## beta-Si3N4 (space group P63/m), P on Si's site next to interstitial O, charge -1, atom: N with 1 P at 1.69 Å and 2 Si at 1.76 to 1.77 Å, 1.7 Å from the defect
HSE06 ΔSCF on r2SCAN geometries results
remark: such values missed their lab check
core-level N 1s binding-energy shift (relative to the same site in the perfect crystal): 0.09 eV
core-level N 1s binding-energy shift (relative to the mean over N's sites in the perfect crystal): 0.19 eV

## amorphous SiO2 with 4.1 Si-CH3 per nm², N atom (in a molecule with no bond to the surface; bonded to 2 C and Zr; one of 3 alike) of intact adsorbed ZrCp(NMe2)3, coverage 0.69 per nm²
r2SCAN ΔSCF on r2SCAN+rVV10 geometries results
remark: not checked against measurements; one small patch, and a learned potential made the glass
core-level N 1s binding-energy shift (relative to N bonded to 2 C and Zr in gaseous ZrCp(NMe2)3): -0.53 eV
initial-state part of the N 1s shift (relative to N bonded to 2 C and Zr in gaseous ZrCp(NMe2)3): 0.16 eV
final-state (screening) part of the N 1s shift (relative to N bonded to 2 C and Zr in gaseous ZrCp(NMe2)3): -0.69 eV

## clean Ru(0001) surface, N atom (bonded to 3 C, and to Ru of the surface; one of 2 alike) of intact adsorbed 1,3-dimethylimidazol-2-ylidene, at a coverage of 0.99/nm²
RPBE ΔSCF on r2SCAN+rVV10 geometries results
remark: not checked against measurements
core-level N 1s binding-energy shift (relative to N bonded to 3 C in gaseous IMe, after adding the adsorbate-free surface's work function): -0.64 eV